{"formula": "TiReS₂Se₂", "sg": "No. 187", "xc": "DFT (PBEsol)", "remark": "doubtful: it includes the strain energy of another functional's geometry", "heat of formation [eV per atom]": -0.68}
{"formula": "GeSnI₄", "case": "isolated sheet, +0.75% biaxial strain in its plane", "xc": "PBEsol+D3", "electron affinity [eV]": 3.91}
{"formula": "In₂SeS", "case": "isolated sheet", "xc": "HSEsol", "ionization energy [eV]": 6.75}
{"formula": "V₃GeN", "sg": "No. 63", "case": "at 7.5 GPa", "xc": "r2SCAN meta-GGA", "longest Ge bond length in the first coordination shell [Å]": 2.531, "ΔV/V [%]": -3.346}
{"formula": "Cd₂SeTe", "sg": "No. 160", "case": "-3% biaxial strain in the (0001) plane", "xc": "HSEsol", "calculated electronic band gap [eV]": 0.84}
{"formula": "MnFe₄Pt₅", "sg": "No. 10", "xc": "DFT (PBEsol)", "remark": "not the ground state", "total magnetic moment per atom [μB per atom]": 1.67}
{"formula": "TaNiAl₂", "sg": "No. 119", "case": "-3% uniaxial strain along [001]", "xc": "DFT (PBE)", "average volume per atom [A^3/atom]": 14.7}
{"formula": "Sr2TiRuO6", "sg": "I4/m", "case": "on the lattice of Sr2HfRuO6", "xc": "DFT (PBEsol)", "total magnetic moment per atom [μB per atom]": 0.19}
{"formula": "Mn₂CoAgSb₂", "sg": "No. 160", "case": "-1% uniaxial strain along [11-20]", "xc": "DFT (PBE)", "a-axis lattice constant [Å]": 4.298, "c-axis lattice parameter [Å]": 21.65, "density [g/cm^3]": 7.538, "average nearest-neighbor distance [Å]": 2.534, "shortest center-to-vertex distance in the Ag coordination polyhedron [Å]": 2.701, "longest Ag bond length in the first coordination shell [Å]": 2.863}
{"formula": "SiO₂", "sg": "No. 227", "case": "+1.2% uniaxial strain along [001]", "xc": "PBE+D3(BJ)", "remark": "doubtful", "direction-averaged hole mass mh (harmonic mean) [m_0]": 1.433}
{"formula": "Y3GaO6", "sg": "R3", "xc": "SevenNet-0 (machine-learned potential)", "bulk elastic modulus [GPa]": 141}
{"formula": "Cd₄Zn₂SeS₅", "sg": "No. 156", "xc": "DFT (PBEsol)", "elastic-constant Debye temperature TD [K]": 237.9}